{"compound": "perovskite BaZrO₃ supercell of 8 formula units with 1 O replaced by N and another 1 by F", "system": "lowest-energy atomic arrangement found, Pmm2 after optimization at zero stress", "method": "GGA-PBEsol", "remark": "not checked against measurements; its symmetry isn't settled", "lowest zone-center optical phonon (40-atom cell, no LO-TO splitting) [cm-1]": 19, "highest zone-center optical phonon (40-atom cell, no LO-TO splitting) [cm-1]": 896}
{"compound": "perovskite SrZrO₃ supercell of 8 formula units with 1 Sr replaced by La and another 1 by Li", "system": "cell relaxed to zero stress, most favorable configuration found, in space group Pm", "method": "GGA-PBEsol", "remark": "not checked against measurements", "lowest zone-center optical phonon (40-atom cell, no LO-TO splitting) [cm-1]": 68, "highest zone-center optical phonon (40-atom cell, no LO-TO splitting) [cm-1]": 774}